Calculated properties

An O atom (of a hydroxyl; neighbours Ga at 1.85 Å (which has 4 O), Zn at 2.00 Å (4 O); H at 0.974 Å; 0.97 Å from the defect) at interstitial H (charge +1; as a hydroxyl; nearest metals Ga at 2.4 Å, Zn at 2.5 Å, Ga at 3.2 Å, Ga at 3.3 Å and In at 3.4 Å) in amorphous InGaZnO4 (cooled at 270 K/ps) (1 eV broadening, energy scale calibrated to ZnO's measured peak) was studied in LAK with a full core hole on r²SCAN geometries (remark: such values missed their lab check; a learned potential made the glass), where its oxygen K-edge photoabsorption onset (defined by σ reaching 0.25 Mb) equals 534.00 eV, its centroid energy of the O K-edge absorption spectrum between 528 and 548 eV equals 539.45 eV, its O K-edge NEXAFS peak position (1st of 2) equals 536.5 eV and its O K-edge XAS peak position (peak 2 of 2) equals 543.2 eV.